Calculated properties

Formula  Symmetry  Case  Theory  Reduction potential vs. Ca [V]  Q_red (first step, Ca uptake) [mAh/g]  Oxidative stability limit versus calcium [V]  Specific capacity for calcium removal in the first oxidation step [mAh/g]
orthorhombic Bi1 Ca1 Rh1  Pnma, orthorhombic  metal: Ca  r2SCAN  0.67  51  0.78  152